TiNbMoCo [Imm2]
functional: PBEsol+DMFT
largest long-lived d-shell local moment in the paramagnetic state: 0.377 μ_B
largest instantaneous d-electron local moment: 1.753 μ_B
quasiparticle mass enhancement factor m*/mb: 1.352

RuRbO3 [R-3m]
functional: PBEsol+DMFT
largest long-lived d-shell local moment in the paramagnetic state: 0.283 μ_B
largest instantaneous d-electron local moment: 1.619 μ_B
quasiparticle mass enhancement factor m*/mb: 1.254

Ca2CrI6 [P-31m], at 1 GPa
functional: PBEsol+DMFT
largest long-lived d-shell local moment in the paramagnetic state: 4.013 μ_B
largest instantaneous d-electron local moment: 4.067 μ_B

MoSiO2 [P3m1]
functional: PBEsol+DMFT
largest long-lived d-shell local moment in the paramagnetic state: 0.102 μ_B
largest instantaneous d-electron local moment: 1.626 μ_B
quasiparticle mass enhancement factor m*/mb: 1.103

MnW2Ti [P4/nmm], +1.2% biaxial strain parallel to (001)
functional: PBEsol+DMFT
largest long-lived d-shell local moment in the paramagnetic state: 0.202 μ_B
largest instantaneous d-electron local moment: 1.938 μ_B
quasiparticle mass enhancement factor m*/mb: 1.164

ordered Hf0.5Zr0.5Rh2 [F-43m]
functional: PBEsol+DMFT
largest long-lived d-shell local moment in the paramagnetic state: 0.058 μ_B
largest instantaneous d-electron local moment: 1.261 μ_B
quasiparticle mass enhancement factor m*/mb: 1.089

GaTiBr6 [R-3]
functional: PBEsol+DMFT
largest long-lived d-shell local moment in the paramagnetic state: 0.390 μ_B
largest instantaneous d-electron local moment: 1.452 μ_B
quasiparticle mass enhancement factor m*/mb: 1.372

SnCuZr6 [Pm-3]
functional: PBEsol+DMFT
largest long-lived d-shell local moment in the paramagnetic state: 0.000 μ_B
largest instantaneous d-electron local moment: 0.442 μ_B
quasiparticle mass enhancement factor m*/mb: 1.000